Simulation summary

HSE06 gives the (101) surface of Pd4Ag3 (I4/mmm) (8.3 Å film) (remark: doubtful: it includes the strain energy of another functional's geometry) a surface energy per unit area of 1.27 J m-2.
HSEsol+SOC predicts that a (11-20)-oriented surface of BaPt3 (R-3m) (t_film = 6.8 Å) (remark: doubtful: it includes the strain energy of another functional's geometry) has a surface energy per unit area of 1.50 J m-2.
SevenNet-0 (machine-learned potential) gives a (11-20)-oriented surface of RuCo2Ag (P3m1) (t_film = 5.3 Å) a surface energy per unit area of 1.88 J m-2.
PET-OMAD-S (machine-learned potential) predicts that the (010) surface of Pb2Cd2SnSe5 (R-3m) (8.4 Å film) has a surface energy per unit area of 0.31 J m-2.
r2SCAN+rVV10 gives a (110)-oriented surface of NaLi2Sb (Fm-3m) (t_film = 7.2 Å) (remark: doubtful: it includes the strain energy of another functional's geometry) a surface energy per unit area of 0.68 J m-2.
HSE06 gives the (11-20) surface of Cd3ZnS2Te2 (P3m1) (6.4 Å film) a surface energy per unit area of 0.25 J m-2.
r2SCAN gives a (0001)-oriented surface of Ba2Ca7 (P-31m) (t_film = 9.7 Å) a surface energy per unit area of 0.50 J m-2.
HSE06 gives a (010)-oriented surface of LaY5Sb6 (C2/m) (t_film = 13.1 Å) (remark: doubtful: it includes the strain energy of another functional's geometry) a surface energy per unit area of 1.14 J m-2.
LDA gives a (001)-oriented surface of La3Zn2 (I4/mmm) (t_film = 9.5 Å) (remark: doubtful: it includes the strain energy of another functional's geometry) a surface energy per unit area of 0.78 J m-2.
PBEsol gives a (101)-oriented surface of PtSn4 (P4/nbm) (t_film = 8.5 Å) a surface energy per unit area of 0.65 J m-2.
MACE-MPA-0 (machine-learned potential) gives a (001)-oriented surface of SrAgBi (Pnma) (t_film = 12.7 Å) a surface energy per unit area of 0.67 J m-2.
r2SCAN predicts that the (100) surface of InGa2Al3P6 (C2) (5.9 Å film) has a surface energy per unit area of 1.00 J m-2.
r2SCAN+SOC predicts that a (100)-oriented surface of Mg3Ag2Ga9 (C2/m) (t_film = 12.0 Å) (remark: doubtful: it includes the strain energy of another functional's geometry) has a surface energy per unit area of 0.74 J m-2.
r2SCAN predicts that a (100)-oriented surface of Ag2GeS3 (Imm2) (t_film = 3.8 Å) has a surface energy per unit area of 0.23 J m-2.
HSE06 gives a (010)-oriented surface of Au6Ag2In (C2/m) (t_film = 4.2 Å) (remark: doubtful: it includes the strain energy of another functional's geometry) a surface energy per unit area of 0.87 J m-2.
vdW-DF-cx gives a (101)-oriented surface of Sc3Ir2Ni (P4/mmm) (t_film = 6.0 Å) a surface energy per unit area of 2.51 J m-2.
SG4 gives a (001)-oriented surface of La2Au (Pnma) (t_film = 4.7 Å) (remark: doubtful: it includes the strain energy of another functional's geometry) a surface energy per unit area of 0.84 J m-2.
BEEF-vdW gives a (110)-oriented surface of Pd5Sn (Cmme) (t_film = 9.1 Å) (remark: doubtful: it includes the strain energy of another functional's geometry) a surface energy per unit area of 1.16 J m-2.
LDA+SOC predicts that a (0001)-oriented surface of Fe3As (P63/mmc) (t_film = 6.3 Å) (remark: doubtful: it includes the strain energy of another functional's geometry) has a surface energy per unit area of 1.85 J m-2.
HSE06 gives the (11-20) surface of SrCaAu2Zn2 (P-3m1) (9.0 Å film) (remark: doubtful: it includes the strain energy of another functional's geometry) a surface energy per unit area of 0.76 J m-2.
SG4 gives a (101)-oriented surface of Sc5PtAu4 (P4/mmm) (t_film = 13.2 Å) (remark: doubtful: it includes the strain energy of another functional's geometry) a surface energy per unit area of 1.61 J m-2.
PBEsol predicts that a (110)-oriented surface of Ba5Ca (Amm2) (t_film = 9.1 Å) (remark: doubtful: the cells may differ in a second way, such as a distortion that only some of them made, so their differences needn't come from the stated change) has a surface energy per unit area of 0.39 J m-2.
PBEsol gives the (010) surface of NbMoAl6 (C2/m) (9.7 Å film) a surface energy per unit area of 1.95 J m-2.
r2SCAN+SOC gives the (100) surface of Hf4RuRh3 (I4/mmm) (11.3 Å film) (remark: doubtful: it includes the strain energy of another functional's geometry) a surface energy per unit area of 1.74 J m-2.